{"compound": "gaseous SiMe(NMe2)2", "system": "name: bis(dimethylamido)(methyl)silicon", "method": "ωB97M-V without VV10//ωB97X-D3(BJ)", "dipole moment [D]": 0.94}
{"compound": "SiFCH3 adsorbate on IrSi(011) with Si termination, indexed with axes b < a < c", "method": "optB88-vdW//rev-vdW-DF2", "remark": "the same calculation in rev-vdW-DF2 missed its lab check", "formation energy (against CH4(g), SiH4(g), HF(g) and H2(g)) [eV]": -2.51}